Computed values

| Formula | Case | Method | Remark | NQCC C_Q for ¹⁷O [MHz] |
|---|---|---|---|---|
| amorphous InGaZnO4 (cooled at 3 K/ps) | O atom (bonded to 2 In and 1 Zn; 2.00 Å from the defect) at interstitial H (charge -1; as a hydroxyl; nearest metals Ga at 2.4 Å, In at 2.4 Å, Zn at 2.4 Å, In at 2.7 Å and Ga at 3.4 Å) | HSE06 on r2SCAN geometries | such values missed their lab check; a learned potential made the glass; metals trap two of the electrons, and in HSE06 such forms are almost never as stable as charge +1; includes a lasting rearrangement of the glass | 5.70 |